formula & space group & system & theory & surface formation energy [J m-2] \\
\hline
Hg1 Ir1 Zr1 & Cmcm, #63 & (021) facet & DFT (LDA) & 1.68 \\
Pt2 Ti1 Zn1 & Pmmn, #59 & (001) facet & DFT-r2SCAN & 1.53 \\